InAlCdO4 in R3m
functional: SevenNet-l3i5 (machine-learned potential)
C44: 26.83 GPa
VRH Poisson's ratio: 0.380
longitudinal sound speed in the polycrystalline material: 5.853 km s⁻¹
polycrystalline shear wave velocity: 2.577 km s⁻¹
Debye temperature from elastic constants: 371.0 K